1. Si: silicon with 1 C and 1 P added, and 3 Si removed, in charge state +1, structure 537e80: r2SCAN energy from the start -0.83 eV
2. AlN: AlN with 1 C, 1 Sc and 3 H added, and 1 Al removed, structure ff4498: r2SCAN energy from the start -3.95 eV
3. HfO2: polar orthorhombic HfO2 with 1 N, 1 Ti and 1 H added, and 1 Hf and 2 O removed, in charge state +2, structure e2bfd4: r2SCAN energy from the start -0.85 eV
4. SiC: 4H-SiC with 3 C added and 1 Si removed, structure 88b1b9: PBEsol energy from the start -3.30 eV